Calculated properties

| compound | symmetry | system | theory | result |
|---|---|---|---|---|
| sodium bismuth tin oxide Na11BiSn4O16 | P2, no. 3 | start: HSE06 | G0W0@HSE06 | smallest direct quasiparticle gap from G0W0 on top of HSE06 3.18 eV; Eg^dir − Eg (HSE06+G0W0) 0.10 eV |
| La2NiCoO6 | P21/c | - | r²SCAN+U | net spin moment 0.30 μB/atom |
| yttrium gallium molybdenum oxide YGaMoO6 | Pc, no. 7 | - | DFT (r2SCAN) | atomic volume 11.9 Å³/atom |
| CrSe | P42/mmc | - | DFT (r2SCAN) | E_f -0.58 eV atom⁻¹ |